Computed values

| Formula | Symmetry | Method | Remark | Energy of mixing ΔE_mix (reference states: Pt2Pd3Cu and Pt2Pd3Li, both in space group P4/mmm) [meV/atom] |
|---|---|---|---|---|
| Pt4Pd6LiCu | I4/mmm | AM05 | doubtful: it includes the strain energy of another functional's geometry | -8.682 |